Calculated properties

4H-SiC (P63mc), P on C's site next to interstitial C, on the quasi-cubic site of C, net spin 0 μB at charge +3 and 1 μB at charge +2, in a metastable form at charge +3
functional: DD-r2SCAN + one-dimensional multiphonon theory with HSE06 coupling
remark: it has rearranged away from the named sites; the pair isn't bound at some charges; the carrier changes its orbital on the way; one vibration describes it poorly; from an extrapolated curve; other routes probably dominate; such values missed their lab check badly, and real capture can be far faster
σn (direct multiphonon, 300 K, q = +3): 1.2e-24 cm²

wurtzite gallium mononitride (P6_3mc), P–Ca defect pair (PN–CaGa), total spin moment of 1 μB in the +2 charge state and 0 μB in the +1 charge state, with a metastable structure in the +1 charge state
functional: r2SCAN + one-dimensional multiphonon theory with HSE06 coupling
remark: it has rearranged away from the named sites; one charge is never the lowest (negative U); other routes probably dominate; such values missed their lab check badly, and real capture can be far faster
σn (direct multiphonon, 300 K, q = +2): 1.2e-22 cm²

α-quartz germanium(IV) oxide, H interstitial (H_i), total magnetic moment 0 μB for q = +1 and 1 μB for q = 0
functional: HISS + one-dimensional multiphonon theory with HSE06 coupling
remark: one charge is never the lowest (negative U); the carrier changes its orbital on the way; from an extrapolated curve; other routes probably dominate; such values missed their lab check badly, and real capture can be far faster
σn (direct multiphonon, 300 K, q = +1): 3.3e-17 cm²

baddeleyite-type hafnium(IV) oxide, Ta–Sn defect pair (TaHf–SnHf), total spin moment of 0 μB in the -1 charge state and 1 μB in the -2 charge state, with a metastable structure in the -1 charge state
functional: DD-r2SCAN + one-dimensional multiphonon theory with HSE06 coupling
remark: such values missed their lab check badly, and real capture can be far faster
σn (direct multiphonon, 300 K, q = -1): 2.5e-16 cm²

hafnium zirconate (Pc), C at the O position (CO), O site, 2 Hf + 2 Zr neighbours at a mean 2.19 Å, net moment 0 μB at charge +2 and 1 μB at charge +1, metastable form at charge +2
functional: HSE06 + one-dimensional multiphonon theory
remark: one charge is never the lowest (negative U); the host also self-traps holes; such values missed their lab check badly, and real capture can be far faster
direct multiphonon hole capture cross-section at room temperature, charge state +1: 1.4e-21 cm²
direct multiphonon hole capture cross-section at 150 K, charge state +1: 5.6e-23 cm²
direct multiphonon hole capture cross-section at 450 K, charge state +1: 1.6e-20 cm²
nonradiative hole capture coefficient at room temperature, direct multiphonon emission, for a centre initially in charge state +1: 1.1e-14 cm³/s
activation energy of the hole capture cross section near 300 K for charge state +1: 0.15 eV

anatase titanium(IV) oxide, Ti vacancy defect (VTi), total spin moment of 2 μB in the 0 charge state and 1 μB in the -1 charge state, with a metastable structure in the 0 charge state
functional: r2SCAN + one-dimensional multiphonon theory with HSE06 coupling
remark: one charge is never the lowest (negative U); one vibration describes it poorly; from an extrapolated curve; other routes probably dominate; such values missed their lab check badly, and real capture can be far faster
σn (direct multiphonon, 300 K, q = 0): 4.2e-20 cm²

hexagonal lanthanum sesquioxide (P-3m1), Sn at the La position (SnLa), total spin moment of 0 μB in the +1 charge state and 1 μB in the 0 charge state, with a metastable structure in the 0 charge state
functional: r2SCAN + one-dimensional multiphonon theory with HSE06 coupling
remark: one charge is never the lowest (negative U); the carrier changes its orbital on the way; one vibration describes it poorly; the host also self-traps holes; other routes probably dominate; such values missed their lab check badly, and real capture can be far faster
direct multiphonon hole capture cross-section at room temperature, charge state 0: 2.9e-20 cm²

alpha-quartz SiO2 (P3221), vacancy of O next to interstitial H, net spin 0 μB at charge +1 and 1 μB at charge 0
functional: HSE06 + one-dimensional multiphonon theory
remark: one charge is never the lowest (negative U); one vibration describes it poorly; from an extrapolated curve; near or past the s-wave limit, so it only shows fast capture; such values missed their lab check badly, and real capture can be far faster
σn (direct multiphonon, 300 K, q = +1): 3.5e-14 cm²
σn (direct multiphonon, 450 K, q = +1): 5e-14 cm²
nonradiative electron capture coefficient at room temperature, direct multiphonon emission, for a center initially in charge state +1: 5.9e-07 cm³/s
activation energy of the electron capture cross-section near 300 K, charge state +1: 0.03 eV

wurtzite AlN (P63mc), B on Al's site next to a vacancy of N, net spin 1 μB at charge +2 and 0 μB at charge +1
functional: r2SCAN + one-dimensional multiphonon theory with HSE06 coupling
remark: depends on where the coupling is taken; such values missed their lab check badly, and real capture can be far faster
direct multiphonon hole capture cross-section at room temperature, charge state +1: 9.2e-19 cm²

rutile SnO2 (P42/mnm), Pd on Sn's site, net spin 0 μB at charge 0 and 1 μB at charge -1
functional: HSE06 + one-dimensional multiphonon theory
remark: other routes probably dominate; such values missed their lab check badly, and real capture can be far faster
direct multiphonon hole capture cross-section at room temperature, charge state -1: 9.9e-24 cm²
direct multiphonon hole capture cross-section at 150 K, charge state -1: 2.7e-24 cm²
direct multiphonon hole capture cross-section at 450 K, charge state -1: 7e-23 cm²
nonradiative hole capture coefficient at room temperature, direct multiphonon emission, for a centre initially in charge state -1: 9.8e-17 cm³/s
activation energy of the hole capture cross section near 300 K for charge state -1: 0.10 eV

diamond cubic Si (Fd-3m), Ge on Si's site next to interstitial Cu, net spin 0 μB at charge +1 and 1 μB at charge 0
functional: r2SCAN + one-dimensional multiphonon theory with HSE06 coupling
remark: depends on the cell's size; other routes probably dominate; such values missed their lab check badly, and real capture can be far faster
σn (direct multiphonon, 300 K, q = +1): 3.2e-15 cm²

wurtzite ZnO (P63mc), C on O's site, net spin 2 μB at charge 0 and 1 μB at charge -1
functional: r2SCAN + one-dimensional multiphonon theory with HSE06 coupling
remark: the carrier changes its orbital on the way; one charge would lose its carrier to a band; from an extrapolated curve; other routes probably dominate; such values missed their lab check badly, and real capture can be far faster
direct multiphonon hole capture cross-section at room temperature, charge state -1: 1.6e-16 cm²

monoclinic zirconium(IV) oxide (P2_1/c), Ir at the Zr position (IrZr), total magnetic moment 1 μB for q = -2 and 0 μB for q = -3
functional: r2SCAN + one-dimensional multiphonon theory with HSE06 coupling
remark: one charge is never the lowest (negative U); such values missed their lab check badly, and real capture can be far faster
σn (direct multiphonon, 300 K, q = -2): 4.9e-19 cm²

zinc-blende GaAs (F-43m), Cu on Ga's site, net spin 1 μB at charge -1 and 0 μB at charge -2
functional: r2SCAN + one-dimensional multiphonon theory with HSE06 coupling
remark: other routes probably dominate; such values missed their lab check badly, and real capture can be far faster
σn (direct multiphonon, 300 K, q = -1): 4.4e-24 cm²